DFT results

We ran rev-vdW-DF2//r2SCAN+rVV10 on the etch step CCl4(g) → CCl3 (near the surface, with no covalent bond to it) + Cl (on 1 Al), with the surface's Al-O formed, where the CCl3 is held as a cation (CCl4 breaking its C-Cl bond) on clean a-Al$_2$O$_3$ surface (1.11 nm² surface cell) (remark: not checked against measurements; one patch of a glass that a learned potential made) and found that its reaction barrier measured from the adsorbed initial state is 0.26 eV, its TS energy relative to isolated reactants is -0.38 eV, its energy barrier for the reverse reaction is 0.11 eV and its overall E$_a$ (max. rise from any state to a later state) is 0.26 eV.
When the etch step (*Ge)SiH2(OH) → *GeH + SiH(OH)(g) (SiH(OH) leaving) on Ge(111) with a single hydrogen atom chemisorbed on each first-layer germanium atom (1.25 nm² surface cell) is calculated with rev-vdW-DF2//r2SCAN+rVV10 (remark: r2SCAN+rVV10 missed its lab check on barriers; the products lie above the transition state; the saddle covers only part of the step), the energy barrier is 1.91 eV and the overall energy barrier (largest increase from any state to a subsequent one, including desorption) is 2.29 eV.
When the ligand transfer O* + GeF4 → O-GeF3* + F*, which hands F to a top Si atom (originally bonded to 4 O) on amorphous SiO$_2$ with 1.4 free OH per nm² (1.45 nm² surface cell) is calculated with rev-vdW-DF2//r2SCAN+rVV10 (remark: not checked against measurements; a higher saddle may lie on the way; one patch of a glass that a learned potential made; the saddle covers only a later part of the step; the site is in a strained three-membered ring; the surface is metastable, as it has a lower form), the reaction barrier with respect to the adsorbed reactant is 0.51 eV, the transition state energy with respect to the separated reactants is 0.10 eV and the effective barrier, defined as the largest rise from any state to a later state is 0.51 eV.
We ran r2SCAN on r2SCAN+rVV10 geometries on the reaction Si-O + H2S → Si-SH + H-O of one molecule with one Si-O bond in non-crystalline silicon oxycarbide containing 9 atom % C but no H (simulation cell Si$_{42}$C$_{10}$O$_{64}$) (for the bond with the lowest-energy transition state found) (remark: barely checked against measurements; the glass is a bond-switching model; probably about 0.2 eV too low, to judge by coupled cluster on molecules) and found that its barrier height from the molecule's lowest-energy configuration adjacent to the bond is 0.96 eV.
We ran r2SCAN+rVV10 on the reaction Ga(CH3)2* + H* → GaCH3* + CH4(g) (elimination from an adsorbed fragment; the group's CH3 leaves with the other site's H) at two bonded surface atoms (Al-H and N-Ga(CH3)2) on otherwise clean AlN(10-10) (1.23 nm² cell) (remark: not checked against measurements; the forward barrier counts from a state in which a bond has already changed; the surface rearranged as it relaxed) and found that its activation energy from an intermediate is 1.61 eV and its reverse activation barrier measured from the adsorbed final state is 0.88 eV.
We ran RPBE//r2SCAN+rVV10 on the etch step Cl2(g) → Cl (on a further Ge) + Cl (on a further Si), with the surface's Si-Ge parted (the first reaction of Cl2 near the Ge-Si back bond of (*Ge)(*Si)(*SiH)GeH) on (2×1) Si$_{0.5}$Ge$_{0.5}$(100) with one hydrogen atom chemisorbed on each atom of the surface dimers (at a site with one Ge that starts bonded to H at 1.54, Si at 2.40, Si at 2.46 and Ge at 2.44 Å, 1.22 nm² cell) (remark: r2SCAN+rVV10 missed its lab check on barriers; another bond may react more easily; one random arrangement of the alloy) and found that its reaction barrier measured from the adsorbed initial state is 0.41 eV, its TS energy relative to isolated reactants is 0.49 eV, its energy barrier for the reverse reaction is 2.79 eV and its overall E$_a$ (max. rise from any state to a later state) is 0.49 eV.
We ran RPBE//r2SCAN+rVV10 on the reaction MoO2Cl2 → MoO2Cl* + Cl* (dissociative adsorption) on bare anatase TiO2(101) (1.16 nm² cell) (remark: r2SCAN+rVV10 missed its lab check on barriers; a lower path may exist) and found that its activation energy with respect to the adsorbed reactant is 0.23 eV.
We ran rev-vdW-DF2//r2SCAN+rVV10 on the reaction N-H* + Ni(acac)2 → N-Ni(acac)* + Hacac (first ligand exchange) on β-Si$_3$N$_4$(0001) terminated with 6.0 NH$_2$ and 6.0 NH groups per nm² (1.50 nm² surface cell) (remark: r2SCAN+rVV10 missed its lab check on barriers; a spin crossing wasn't calculated) and found that its activation energy with respect to the adsorbed reactant is 1.69 eV, its E$_{TS}$ relative to separated reactants is 1.28 eV and its reverse activation barrier measured from the adsorbed final state is 0.53 eV.
When the reaction Ga(CH3)3(g) → Ga(CH3)2* + CH3* (dissociative adsorption; Ga(CH3)2 goes to the Sb atom and CH3 to the Ga atom) at two bonded surface atoms (bare Ga and bare Sb) on clean GaAs(110) (1.35 nm² cell) is calculated with r2SCAN+rVV10 (remark: this method missed its lab check on barriers), the activation energy with respect to the adsorbed reactant is 0.22 eV, the E$_{TS}$ relative to separated reactants is -0.65 eV, the activation energy for the back reaction is 0.55 eV and the energetic span of the reaction path (largest rise from any state to a later one) is 0.22 eV.
We ran ωB97M-V//r2SCAN+rVV10 on the reaction O-H* + GaI3 → O-GaI2* + HI (first ligand exchange) on hydroxylated β-Ga2O3(010), with 5.8 terminal OH and 5.8 bridging OH per nm² (1.37 nm² cell) (remark: r2SCAN+rVV10 missed its lab check on barriers; a lower path may exist) and found that its activation energy with respect to the adsorbed reactant is 1.59 eV, its E$_{TS}$ relative to separated reactants is -0.19 eV, its reverse activation barrier measured from the adsorbed final state is 0.89 eV and its overall energy barrier including desorption (largest rise from any state to a later one) is 1.59 eV.
When the reaction Ga(C2H5)3(g) + H* → Ga(C2H5)2* + C2H6(g) (exchange with a surface group; the molecule's C atom bonds to the surface group's H atom, and the rest of the molecule stays on the surface) at a surface In atom on H/InN(0001) (three-quarters of the surface atoms H-terminated, A = 1.30 nm² per cell) is calculated with RPBE//r2SCAN+rVV10 (remark: not checked against measurements), the activation energy with respect to the adsorbed reactant is 1.18 eV, the E$_{TS}$ relative to separated reactants is 1.24 eV, the reverse activation barrier measured from the adsorbed final state is 2.18 eV and the overall energy barrier including desorption (largest rise from any state to a later one) is 1.24 eV.
We ran RPBE//r2SCAN+rVV10 on the reaction SiH2(g) + CH3* → CH2(SiH3)* (insertion in a surface bond) at a surface Si atom on 2×1-reconstructed 3C-SiC(001) surface, otherwise fully H-terminated (H bonded to a neighbouring Si, A = 1.52 nm² per cell) (remark: not checked against measurements) and found that its activation energy with respect to the adsorbed reactant is 0.67 eV and its activation energy for the back reaction is 2.77 eV.
When the etch step *RuI + *I → RuI2(g) (the Ru is an adatom, and takes I from the terrace) on Ru(0001) with 4.0 I/nm² on the terrace (1.01 nm² surface cell) is calculated with RPBE//r2SCAN+rVV10 (remark: not checked against measurements; its electronic state is in doubt), the activation barrier is 0.23 eV and the reverse reaction barrier with the products still adsorbed is 0.06 eV.
When the reaction O-H* + ZnEt2 → O-ZnEt* + C2H6 (first ligand exchange) on amorphous HfO$_2$ with 6.7×10¹⁴ OH/cm² (1.19 nm² surface cell) is calculated with HSE06-D3(BJ)//r2SCAN+rVV10 (remark: r2SCAN+rVV10 missed its lab check on barriers; one patch of a glass that a learned potential made), the activation energy with respect to the adsorbed reactant is 0.71 eV, the E$_{TS}$ relative to separated reactants is -0.46 eV, the reverse activation barrier measured from the adsorbed final state is 1.82 eV and the overall energy barrier including desorption (largest rise from any state to a later one) is 0.71 eV.
We ran HSE06-D3(BJ)//r2SCAN+rVV10 on the reaction GeH4(g) → GeH3* + H* (dissociative adsorption; GeH3 goes to the B atom and H to the Ge atom) at the two atoms of one dimer (bare Ge and bare B) on clean Ge(001)-(2×1) surface (2.56 nm² surface cell) (remark: r2SCAN+rVV10 missed its lab check on barriers; a barrierless path may exist; one fragment hasn't reached its own site; the saddle may be that of another motion) and found that its activation energy with respect to the adsorbed reactant is 0.16 eV, its E$_{TS}$ relative to separated reactants is -0.31 eV and its energetic span of the reaction path (largest rise from any state to a later one) is 0.16 eV.
When the reaction SnCl2(g) + H* → SnHCl2* (insertion in a surface bond) at a surface Si atom on H-covered Si(111) (1.15 nm² cell) is calculated with rev-vdW-DF2//r2SCAN+rVV10 (remark: not checked against measurements), the ΔE‡ relative to the adsorbed reactants is 1.46 eV, the TS energy relative to isolated reactants is 0.99 eV, the backward energy barrier is 1.27 eV and the overall reaction barrier, taken as the largest uphill energy difference from any earlier to any later state is 1.46 eV.
We ran r2SCAN on r2SCAN+rVV10 geometries on the reaction Si-Si + NH3 → Si-NH2 + H-Si of one molecule with one Si-Si bond in Si$_{52}$N$_{56}$H$_{16}$ model of Si-rich a-SiN:H with 13% hydrogen content (bond length 2.37 Å (site chosen for a low product energy), attacked Si bonded to 3 N and 1 Si, leaving Si bonded to 3 N and 1 Si, angles to the bond 98°, 98° and 117°) (remark: barely checked against measurements; the glass is a bond-switching model; other bonds change too; probably about 0.2 eV too low, to judge by coupled cluster on molecules; includes the molecule's move from another atom, where it may react more easily) and found that its barrier height from the molecule's lowest-energy configuration adjacent to the bond is 1.86 eV.
We ran rev-vdW-DF2//r2SCAN+rVV10 on the ligand transfer F* + HBr → Br* + HF, which hands Br to a top Al atom (originally bonded to 4 F and 2 O) on amorphous AlOF (1.39 nm² surface cell) (remark: r2SCAN+rVV10 missed its lab check on barriers; a higher saddle may lie on the way; one site of one small amorphous model; the barrier may be largely the molecule's release from another site; the starting site has a lower form) and found that its reaction barrier with respect to the adsorbed reactant is 0.73 eV, its transition state energy with respect to the separated reactants is 0.27 eV, its reverse reaction barrier with the products still adsorbed is 0.01 eV and its overall barrier including desorption (largest rise from any state to a later one) is 0.81 eV.
When the reaction Si-Si + HBr → Si-Br + H-Si of one molecule with one Si-Si bond in a-Si:H with C_H = 10 at.% (simulation cell: H$_{12}$Si$_{108}$) (Si bonded to 4 Si is attacked and Si bonded to 4 Si leaves, its back bonds at 94°, 104° and 126° to the one 2.43 Å bond chosen for a low TS) is calculated with r2SCAN on r2SCAN+rVV10 geometries (remark: barely checked against measurements; a learned potential made the glass; probably about 0.2 eV too low, to judge by coupled cluster on molecules), the barrier height from the molecule's lowest-energy configuration adjacent to the bond is 0.37 eV.
When the etch step *Ga + *OH + HCl(g) → *Ga-Cl + H2O(g) (HCl turning OH into H2O) on GaAs(110), with one OH on each top Ga and one H on each top As (1.35 nm² cell) is calculated with r2SCAN+rVV10 (remark: not checked against measurements; a higher saddle may lie on the way; the saddle covers only a later part of the step; the surface is metastable, as it has a lower form), the E$_{TS}$ − E$_{IS}$ is 0.09 eV, the transition state energy with respect to the separated reactants is -0.81 eV and the overall barrier including desorption (largest rise from any state to a later one) is 0.54 eV.
We ran RPBE//r2SCAN+rVV10 on the reaction C2H5* + H* → C2H6(g) (recombinative desorption) at two bonded surface atoms (Al-C2H5 and Sb-H) on otherwise clean AlSb(110) (1.61 nm² cell) (remark: r2SCAN+rVV10 missed its lab check on barriers) and found that its activation barrier is 1.10 eV and its reverse activation barrier measured from the adsorbed final state is 1.60 eV.
We ran rev-vdW-DF2//r2SCAN+rVV10 on the ligand transfer F* + CCl4 → Cl* + CFCl3, which hands Cl to the added Zr atom (originally bonded to 6 F) on β-ZrF$_4$(100) plus one ZrF$_4$ formula unit (1.54 nm² surface cell) (remark: r2SCAN+rVV10 missed its lab check on barriers; the saddle may be that of another motion) and found that its reaction barrier with respect to the adsorbed reactant is 0.51 eV, its transition state energy with respect to the separated reactants is 0.22 eV, its reverse reaction barrier with the products still adsorbed is 0.22 eV and its overall barrier including desorption (largest rise from any state to a later one) is 0.60 eV.
We ran rev-vdW-DF2//r2SCAN+rVV10 on the reaction AlCl3(g) → AlCl2* + Cl* (dissociative adsorption; AlCl2 goes to the N atom and Cl to the Ga atom) at two top atoms that face each other across a trough (bare Ga and bare N) on clean GaN(10-10) (1.32 nm² cell) (remark: r2SCAN+rVV10 missed its lab check on barriers) and found that its activation energy with respect to the adsorbed reactant is 0.23 eV, its E$_{TS}$ relative to separated reactants is -2.82 eV and its reverse reaction barrier measured from an intermediate is 0.16 eV.
We ran RPBE//r2SCAN+rVV10 on the reaction O-H* + TiCl4 → O-TiCl3* + HCl (first ligand exchange) on TiN(111) with a complete O layer at the next N layer's sites and H on 1/3 of the O (0.93 nm² surface cell) (remark: r2SCAN+rVV10 missed its lab check on barriers; a structure isn't fully relaxed) and found that its activation energy with respect to the adsorbed reactant is 0.37 eV, its E$_{TS}$ relative to separated reactants is 0.97 eV, its reverse activation barrier measured from the adsorbed final state is 0.50 eV and its overall energy barrier including desorption (largest rise from any state to a later one) is 0.97 eV.
When the reaction CH3* + H* → CH4(g) (recombinative desorption) at two top atoms that face each other across a trough (Ga-CH3 and Sb-H) on otherwise bare GaSb(110) (1.58 nm² surface cell) is calculated with HSE06-D3(BJ)//r2SCAN+rVV10 (remark: r2SCAN+rVV10 missed its lab check on barriers), the activation barrier is 1.13 eV and the reverse activation barrier measured from the adsorbed final state is 2.04 eV.
We ran r2SCAN+rVV10 on the etch step CF3I(g) → CF2 (on 1 Ga) + F (on 1 Ga) + I (on 1 P) (CF3I breaking its C-I bond) on pristine GaP(110) surface (1.25 nm² surface cell) (remark: not checked against measurements) and found that its reaction barrier with respect to the adsorbed reactant is 1.32 eV, its transition state energy with respect to the separated reactants is 0.68 eV, its energy barrier for the back reaction is 1.21 eV and its effective barrier, defined as the largest rise from any state to a later state is 1.32 eV.
When the reaction Mg-O + NH3 → Mg-NH2 + H-O of one molecule with one Mg-O bond in a-MgSiO$_3$ (for cleavage of one typical Mg–O bond of length 2.19 Å, Mg center bound to 6 O, departing O bound to 1 Si and 3 Mg, angles at O of 90°, 90° and 99° to the bond) is calculated with PBE0-D3(BJ) on r2SCAN+rVV10 geometries (remark: barely checked against measurements; a learned potential made the glass; other bonds change too; probably about 0.2 eV too low, to judge by coupled cluster on molecules; the search is unsure in glasses with a metal; includes the molecule's move from another atom, where it may react more easily; leaves out any barrier to the bond's final parting; a higher saddle may lie on the way), the barrier height from the molecule's lowest-energy configuration adjacent to the bond is 2.97 eV.